- Zn2MnTa2O8 (#15): a search for hops corrected in HSE06 (with a learned potential, which alone relaxed some or all structures) migration barrier for interstitial H in all three directions, by HSE06 0.967 eV
- Gd2W4O15 (#14): r²SCAN+U shear modulus 28 GPa, Young's modulus 71 GPa
- Ta3Te2 (#139): optB86b-vdW energy of formation -0.2 eV/atom
- ScZr3O (#221): r²SCAN+rVV10 density 5.95 g/cm³, energy above competing phases 138 meV/atom, cohesive energy 6.18 eV/atom, states at Fermi level 1.01 per eV per atom
- Cu2Al3 (#164): r²SCAN, from the Fermi surface mean plasma frequency 6.22 eV
- Y3Ge7 (#65): DFT-r2SCAN shear modulus 42 GPa, Young's modulus 106 GPa
- ThAg2Cd (Fm-3m): DFT-r2SCAN density 10.32 g/cm³, energy above competing phases 9 meV/atom, cohesive energy 3.34 eV/atom, states at Fermi level 0.43 per eV per atom
- CaWF6 (#148): DFT-r2SCAN (remark: the magnetic order is undecided) largest atomic moment 0.94 μB, magnetisation 0.17 T, lead of parallel spins over the best other order 0.0 meV per magnetic atom